Na2ScSbTe4 in P2/m was studied in hybrid DFT (HSE06), where its theoretical minimum vertical band gap equals 1.588 eV.
Within DFT (PBEsol), SnGe (tin germanide) in P-6m2 is found to have a mean atomic volume of 28.6 A^3/atom.
dicalcium stannate in Pbam (+3% isotropic strain within the (001) plane) was studied in AM05 (remark: without LO-TO splitting), where its highest optical phonon frequency at Γ equals 562 cm-1.
Within DFT (r2SCAN), zircon-type scandium orthovanadate is found to have a volumetric mass density of 3.748 g/cm3, an average nearest-neighbor distance ⟨d_NN⟩ of 1.778 Å, a lattice constant a of 6.798 Å, a c-axis lattice parameter of 6.132 Å and a shortest V–X distance (X any atom) of 1.707 Å. Experiment gives ScVO4 (I41/amd) a density of 3600 kg/m³ and a = 6.775, c = 6.136 Å (zircon).
aluminium nitride in R3m (under 5 GPa) was studied in HSE06+BSE (remark: doubtful: the reference from which the result counts may be unsound), where its lowest direct exciton binding energy equals 0.355 eV. Measurements on AlN (wurtzite, P63mc) at ambient pressure find an exciton binding energy of 57 meV.
intermetallic MnPdNi4 in F-43m was studied in WC, where its net spin moment equals 0.88 μB/atom.
Within optB88-vdW, Ru2Al7 in P-31m (remark: doubtful) is found to have a density of states N(E) averaged over approximately E_F ± 0.2 eV of 0.539 states/eV per atom.
Within DFT (r2SCAN), intermetallic Ru7Rh in Cmm2 is found to have a mean atomic volume of 13.5 A^3/atom.
LiRh2Mg in Fm-3m was studied in DFT (PBEsol), where its compression modulus equals 116 GPa.
Within DFT (LDA), massicot (lead monoxide) (-1% isotropic strain within the (100) plane) (remark: without LO-TO splitting) is found to have a highest optical phonon frequency at Γ of 423 cm-1.
Within PET-OMat-S (machine-learned potential), intermetallic Ba2CuZn in R3m is found to have a compression modulus of 8 GPa.
4H-Ag in P63/mmc (-2.4% uniaxial strain along [11-20]) was studied in EAM (force field), where its minimum optical phonon frequency ω_min at the Γ point (imaginary modes negative) equals 50.33 cm-1.
SrIr2As2 (strontium iridium arsenide) in I4/mmm was studied in BLYP, where its density of states N(E) averaged over approximately E_F ± 0.2 eV equals 0.491 states/eV per atom.
CdI2-type silicon(IV) sulfide (uniaxial strain ε = -0.5% along [11-20]) was studied in r²SCAN0, where its theoretical minimum vertical band gap equals 3.883 eV.
zinc-blende beryllium sulphide in F-43m was studied in DFT (PBEsol), where its average κ_L at 300 K equals 186.9 W/(m K) and its Tr(κ_L)/3 at 300 K with zero isotopic mass variance equals 206.9 W/(m K).
Within BEEF-vdW, Mg6S5Se in C2/m is found to have a mean atomic volume of 18.5 A^3/atom.
HfNbMoN3 (hafnium niobium molybdenum nitride) in P312 was studied in PBEsol+SOC, where its theoretical bandgap equals 0.00 eV.
Within hybrid DFT (HSE06), ZnCd4STe4 in R3m (-1% isotropic strain within the (11-20) plane) (remark: without LO-TO splitting) is found to have a highest optical phonon frequency at Γ of 275 cm-1.
Within hybrid DFT (HSE06), SrLi2S2 (strontium lithium sulfide) in P-3m1 is found to have a theoretical minimum vertical band gap of 4.855 eV.
Zn2Cu4SiGeSe5S3 in P1 was studied in evGW0@r²SCAN, where its theoretical bandgap equals 1.42 eV.
Within PBEsol+DMFT, In2Ni4Co2BC in I4/mmm (same cell size and shape as Ir2Ni4In2BC) is found to have a long-time d-shell moment in the paramagnet (maximum over sites) of 0.593 μ_B, a max. instantaneous d moment of 1.516 μ_B and an effective mass enhancement of 1.780.
Within hybrid DFT (HSE06), intermetallic RhCu7 in P4/mmm is found to have a mean atomic volume of 12.2 A^3/atom.
Within r²SCAN+SOC, InCu2Sn4 in R-3m (on the lattice of AgCu2Sn4) is found to have a density of states N(E) averaged over approximately E_F ± 0.2 eV of 0.329 states/eV per atom.
TiNbGeSi3 in C2 was studied in DFT (PBEsol), where its longitudinal acoustic velocity (polycrystalline average) equals 7.613 km/s, its polycrystalline shear wave velocity equals 4.692 km/s and its elastic-constant Debye temperature T_D equals 632.3 K.